Computed values

formula	symmetry	case	method	remark	lattice thermal conductivity at room temperature with defect scattering from the mass difference only [W/m·K]
alpha-Ga2O3	R-3c	Ni on Ga's site, charge -1, 2 unpaired electrons, no free-carrier scattering, 1e20 defects/cm³, averaged over directions	HSE06 (partly with r2SCAN force constants) + T-matrix and Boltzmann transport	the same calculation in r2SCAN missed its lab check on dopants that give free carriers; leaves out scattering by the defect's spin or reorientation	14.7